{"formula": "MgPtGa", "sg": "No. 187", "xc": "HSEsol", "remark": "doubtful: it includes the strain energy of another functional's geometry", "relative total energy (I4mm phase taken as zero) [meV atom⁻¹]": -22.37}
{"formula": "Co2Ni2In2BiSb", "sg": "No. 6", "xc": "PET-OMat-S (machine-learned potential)", "enthalpy of formation [eV per atom]": 0.0}